Calculated properties

In5AlAs6 (P3m1)
functional: PET-OMat-S (machine-learned potential)
heat of formation: -0.26 eV atom⁻¹